Computed values

At the PBEsol level, Cl substituting for Al at the metastable form of the coincidence interface of Al-terminated θ-CuAl2(001) with Ta-terminated WC-type TaN(0001) (one solute atom per 1.08 nm², matched at 3:15 surface cells, rotated by 15°, TaN strained by 0.1% and -3.7%) (remark: the same calculation in r2SCAN missed its lab check; an idealized interface, with no sites tried inside the TaN; the clean interface may be only metastable; the fracture surfaces are metastable; the conductor would break within itself first) shows a Rice-Wang change in the work of separation per solute atom (negative if embrittling) (solute on the TaN fracture surface) of -4.13 eV. At the r2SCAN level, the F interstitial in the (211) twin boundary of MoSi2 with the C11b structure (one solute atom per 0.85 nm²) (remark: not checked against measurements) shows a Rice-Wang change in the work of separation per solute atom (negative if embrittling) (solute left where the cleavage finds it) of -3.64 eV, a change in the work of separation per area (solute left where the cleavage finds it) of -0.68 J/m² and a free-surface segregation energy from an interstitial site in bulk MoSi2 (negative if bound) (solute left where the cleavage finds it) of -6.71 eV. According to RPBE, Ti at the Mo(110)/TaN(0001) coincidence interface with N-terminated WC-type TaN (one solute atom per 1.05 nm², matched at 15:14 surface cells, rotated by 0.4°, TaN strained by 1.4% and -0.7%) (remark: the same calculation in r2SCAN missed its lab check; an idealized interface, with no sites tried inside the TaN; the fracture surfaces are metastable) has a Rice-Wang change in the work of separation per solute atom (negative if embrittling) (solute on the TaN fracture surface) of -1.96 eV. According to RPBE, interstitial F at the coincidence interface of C54 TiSi2(001) with Ta-terminated WC-type TaN(0001) (one solute atom per 1.38 nm², matched at 7:19 surface cells, rotated by 4.2°, TaN strained by -1.2% and -1.8%, with a the shortest axis and c the longest) (remark: the same calculation in r2SCAN missed its lab check; an idealized interface, with no sites tried inside the TaN; the conductor would break within itself first) has a Rice-Wang change in the work of separation per solute atom (negative if embrittling) (solute on the TaN fracture surface) of -2.15 eV. At the RPBE level, chlorine at the coincidence-lattice interface of copper (111) with the titanium-terminated (111) face of TiN (one solute atom per 0.66 nm², matched at 4:3 surface cells, rotated by 30°, TiN strained by -2.4% and -2.4%) (remark: the same calculation in r2SCAN missed its lab check; an idealized interface, with no sites tried inside the TiN; the conductor would break within itself first) shows a Rice-Wang change in the work of separation per solute atom (negative if embrittling) (solute on the TiN fracture surface) of -4.11 eV. At the RPBE level, interstitial boron at the commensurate interface between C54-phase TiSi2(001) and titanium-terminated TiN(111) (one solute atom per 1.38 nm², matched at 7:19 surface cells, rotated by 4.2°, TiN strained by -3.1% and -3.6%, with a the shortest axis and c the longest) (remark: the same calculation in r2SCAN missed its lab check; an idealized interface, with no sites tried inside the TiN; the host has moments that may be an artifact; the interface was relaxed in a higher electronic state; the conductor would break within itself first) shows a Rice-Wang change in the work of separation per solute atom (negative if embrittling) (solute on the TiN fracture surface) of 1.13 eV. At the r2SCAN level, Ag at a Σ = 13 (320)[001] symmetric tilt GB in face-centred cubic Cu (one solute atom per 0.69 nm²) (remark: only its sign was checked against measurements) shows a Rice-Wang change in the work of separation per solute atom (negative if embrittling) (solute at its most stable site on either fracture surface) of -0.18 eV and a change in the work of separation per area (solute at its most stable site on either fracture surface) of -0.04 J/m². At the PBEsol level, S_Si at the (101) twin boundary of MnP-type NiSi (one solute atom per 1.01 nm²) (remark: not checked against measurements; the fracture surfaces are metastable) shows a Rice-Wang change in the work of separation per solute atom (negative if embrittling) (solute at its most stable site on either fracture surface) of -2.06 eV. At the r2SCAN level, O at the coincidence interface of Rh(111) with Ti(0001) (one solute atom per 1.00 nm², matched at 16:13 surface cells, rotated by 13.9°, Ti strained by 1.6% and 1.6%) (remark: this method missed its lab check; an idealized interface, with no sites tried inside the Ti; a lower structure may exist; the conductor would break within itself first) shows a Rice-Wang change in the work of separation per solute atom (negative if embrittling) (solute on the Ti fracture surface) of -1.39 eV and a change in the work of separation per area (solute on the Ti fracture surface) of -0.22 J/m². At the RPBE level, interstitial H at the Σ3 (112)[1-10] symmetric tilt grain boundary in CsCl-type RuAl (one solute atom per 0.87 nm²) (remark: not checked against measurements) shows a Rice-Wang change in the work of separation per solute atom (negative if embrittling) (solute at its most stable site on either fracture surface) of -0.68 eV. According to PBEsol, F at the Mo/TiN coincidence phase boundary, (110) plane of Mo against the Ti-terminated (111) plane of TiN (one solute atom per 0.98 nm², matched at 14:13 surface cells, rotated by 0.8°, TiN strained by 0.2% and -2.7%) (remark: the same calculation in r2SCAN missed its lab check; an idealized interface, with no sites tried inside the TiN) has a Rice-Wang change in the work of separation per solute atom (negative if embrittling) (solute on the Mo fracture surface) of -2.41 eV. At the PBEsol level, the Mn atom at the Cu/Ta2N coincidence interface with Cu(111) parallel to Ta-terminated trigonal Ta2N(0001) (one solute atom per 0.72 nm², matched at 13:9 surface cells, rotated by 13.9°, Ta2N strained by -1.2% and -1.2%) (remark: the same calculation in r2SCAN missed its lab check; an idealized interface, with no sites tried inside the Ta2N; the conductor would break within itself first) shows a Rice-Wang change in the work of separation per solute atom (negative if embrittling) (solute on the Cu fracture surface) of 0.15 eV. At the r2SCAN level, H-segregated Mo(110)/wz-AlN(000-1) coincidence interface, N-terminated (one solute atom per 0.84 nm², matched at 6:5 surface cells, rotated by 19.5°, AlN strained by 1.4% and -0.6%) (remark: this method missed its lab check; an idealized interface, with no sites tried inside the AlN) shows a Rice-Wang change in the work of separation per solute atom (negative if embrittling) (solute on the Mo fracture surface) of -0.81 eV and a change in the work of separation per area (solute on the Mo fracture surface) of -0.15 J/m². According to RPBE, Si segregated at the Σ3 (111)[1-10] symmetric tilt grain boundary in fcc Rh (one solute atom per 0.75 nm²) (remark: only its sign in r2SCAN was checked against measurements) has a Rice-Wang change in the work of separation per solute atom (negative if embrittling) (solute at its most stable site on either fracture surface) of -0.43 eV. At the RPBE level, S at the Ir(111)/TaN(0001) coincidence interface with Ta-terminated WC-type TaN (one solute atom per 1.02 nm², matched at 16:13 surface cells, rotated by 13.9°, TaN strained by 2.7% and 2.7%) (remark: the same calculation in r2SCAN missed its lab check; an idealized interface, with no sites tried inside the TaN; the conductor would break within itself first) shows a Rice-Wang change in the work of separation per solute atom (negative if embrittling) (solute on the Ir fracture surface) of -3.72 eV. According to PBEsol, B at the coincidence interface of Rh(111) with bcc Ta(110) (one solute atom per 0.75 nm², matched at 6:5 surface cells, rotated by 19.5°, Ta strained by -0.4% and -2.4%) (remark: the same calculation in r2SCAN missed its lab check; an idealized interface, with no sites tried inside the Ta; the conductor would break within itself first) has a Rice-Wang change in the work of separation per solute atom (negative if embrittling) (solute on the Ta fracture surface) of 0.53 eV. According to PBEsol, Si substituting for Ni at the coincidence interface of NiAl(110) with Si-terminated 3C-SiC(111) (one solute atom per 1.16 nm², matched at 10:14 surface cells, rotated by 10.9°, SiC strained by 1.4% and -0.6%) (remark: the same calculation in r2SCAN missed its lab check; an idealized interface, with no sites tried inside the SiC; includes a transfer of charge that parted faces wouldn't have) has a Rice-Wang change in the work of separation per solute atom (negative if embrittling) (solute on the SiC fracture surface) of -1.02 eV. At the RPBE level, interstitial O at the coincidence interface of C54 TiSi2(001) with Ru(0001) (one solute atom per 0.79 nm², matched at 1:3 surface cells, rotated by 29.9°, Ru strained by 2% and 1.4%, with a the shortest axis and c the longest) (remark: the same calculation in r2SCAN missed its lab check; an idealized interface, with no sites tried inside the Ru; the conductor would break within itself first) shows a Rice-Wang change in the work of separation per solute atom (negative if embrittling) (solute on the Ru fracture surface) of -1.55 eV. At the RPBE level, Cu substituting for W at the coincidence interface of tetragonal WSi2(110) with Ti-terminated TiN(111) (one solute atom per 0.71 nm², matched at 4:9 surface cells, rotated by 0.2°, TiN strained by 1.2% and 0.4%) (remark: the same calculation in r2SCAN missed its lab check; an idealized interface, with no sites tried inside the TiN; the conductor would break within itself first) shows a Rice-Wang change in the work of separation per solute atom (negative if embrittling) (solute on the TiN fracture surface) of 0.39 eV. According to RPBE, P solute at the (10-13)[1-210] symmetrical tilt grain boundary in hcp Ru (one solute atom per 0.67 nm²) (remark: only its sign in r2SCAN was checked against measurements) has a Rice-Wang change in the work of separation per solute atom (negative if embrittling) (solute at its most stable site on either fracture surface) of -1.98 eV. At the RPBE level, germanium at the Σ5 (001) twist grain boundary in body-centered cubic molybdenum (one solute atom per 0.99 nm²) (remark: only its sign in r2SCAN was checked against measurements) shows a Rice-Wang change in the work of separation per solute atom (negative if embrittling) (solute at its most stable site on either fracture surface) of -1.47 eV. At the PBEsol level, Ta at the Cu(111)/TaN(0001) coincidence interface with N-terminated WC-type TaN (one solute atom per 0.66 nm², matched at 4:3 surface cells, rotated by 30°, TaN strained by -0.6% and -0.6%) (remark: the same calculation in r2SCAN missed its lab check; an idealized interface, with no sites tried inside the TaN; the two sides sheared, so it depends on the coverage; the fracture surfaces are metastable) shows a Rice-Wang change in the work of separation per solute atom (negative if embrittling) (solute on the TaN fracture surface) of -0.33 eV. According to RPBE, Al segregated to the coincidence interface between Cu(111) and Ru(0001) (one solute atom per 0.72 nm², matched at 13:12 surface cells, rotated by 16.1°, Ru strained by -2.7% and -2.7%) (remark: the same calculation in r2SCAN missed its lab check; an idealized interface, with no sites tried inside the Ru; the conductor would break within itself first) has a Rice-Wang change in the work of separation per solute atom (negative if embrittling) (solute on the Ru fracture surface) of 0.71 eV. According to r2SCAN, Mn substituting for Al at the Σ3 (112)[1-10] symmetric tilt grain boundary in CsCl-type RhAl (one solute atom per 0.87 nm²) (remark: not checked against measurements) has a Rice-Wang change in the work of separation per solute atom (negative if embrittling) (solute at its most stable site on either fracture surface) of 0.14 eV, a change in the work of separation per area (solute at its most stable site on either fracture surface) of 0.03 J/m² and a free-surface segregation energy from a substitutional site in bulk RhAl (negative if bound) (solute at its most stable site on either fracture surface) of 0.10 eV. According to PBEsol, boron at the coincidence-lattice interface of iridium (111) with the nitrogen-terminated (111) face of TiN (one solute atom per 1.02 nm², matched at 16:13 surface cells, rotated by 13.9°, TiN strained by 0.8% and 0.8%) (remark: the same calculation in r2SCAN missed its lab check; an idealized interface, with no sites tried inside the TiN) has a Rice-Wang change in the work of separation per solute atom (negative if embrittling) (solute on the TiN fracture surface) of -1.58 eV. According to PBEsol, Th segregated at the Σ3 (111)[1-10] symmetric tilt grain boundary in fcc Ir (one solute atom per 0.77 nm²) (remark: only its sign in r2SCAN was checked against measurements) has a Rice-Wang change in the work of separation per solute atom (negative if embrittling) (solute at its most stable site on either fracture surface) of -4.02 eV. At the RPBE level, interstitial H at the coincidence interface of Si-terminated CoSi2(111) with Ti(0001) (one solute atom per 0.86 nm², matched at 7:12 surface cells, rotated by 10.9°, Ti strained by -2.2% and -2.2%) (remark: the same calculation in r2SCAN missed its lab check; an idealized interface, with no sites tried inside the Ti; the partner has distorted; the fracture surfaces are metastable; the interface was relaxed in a higher electronic state; the conductor would break within itself first) shows a Rice-Wang change in the work of separation per solute atom (negative if embrittling) (solute on the CoSi2 fracture surface) of 0.32 eV. According to r2SCAN, Hf impurity at the coincidence-matched Cu(111)/Ta(110) (bcc) heterointerface (one solute atom per 0.78 nm², matched at 14:10 surface cells, rotated by 10.2°, Ta strained by 3.1% and -2.7%) (remark: this method missed its lab check; an idealized interface, with no sites tried inside the Ta; the conductor would break within itself first) has a Rice-Wang change in the work of separation per solute atom (negative if embrittling) (solute on the Ta fracture surface) of 0.99 eV and a change in the work of separation per area (solute on the Ta fracture surface) of 0.20 J/m². At the RPBE level, Ti substituting for Al at the Σ5 (310)[001] symmetric tilt grain boundary in NiAl with the CsCl structure (one solute atom per 0.78 nm²) (remark: not checked against measurements) shows a Rice-Wang change in the work of separation per solute atom (negative if embrittling) (solute at its most stable site on either fracture surface) of 0.08 eV. At the RPBE level, As substituting for Si at the coincidence interface of Si-terminated CoSi2(111) with Ru(0001) (one solute atom per 0.86 nm², matched at 7:13 surface cells, rotated by 5.2°, Ru strained by 2% and 2%) (remark: the same calculation in r2SCAN missed its lab check; an idealized interface, with no sites tried inside the Ru; the conductor would break within itself first) shows a Rice-Wang change in the work of separation per solute atom (negative if embrittling) (solute on the Ru fracture surface) of -1.37 eV. At the PBEsol level, Cu at the Mo(110)/α-Al2O3(0001) coincidence interface with Al-terminated α-Al2O3 (one solute atom per 0.77 nm², matched at 11:4 surface cells, rotated by 7.1°, Al2O3 strained by 2.4% and -3.9%) (remark: the same calculation in r2SCAN missed its lab check; an idealized interface, with no sites tried inside the Al2O3; the cell's two interfaces act on each other across the thin layer) shows a Rice-Wang change in the work of separation per solute atom (negative if embrittling) (solute on the Mo fracture surface) of -0.13 eV. According to PBEsol, P replacing Ru at the coincidence heterointerface of RuAl(110) and the Ta-terminated (0001) face of WC-prototype TaN (one solute atom per 1.51 nm², matched at 6:10 surface cells, rotated by 24.7°, TaN strained by 1.6% and -0.5%) (remark: the same calculation in r2SCAN missed its lab check; an idealized interface, with no sites tried inside the TaN; a lower, rearranged form isn't counted; the conductor would break within itself first) has a Rice-Wang change in the work of separation per solute atom (negative if embrittling) (solute on the RuAl fracture surface) of -1.10 eV.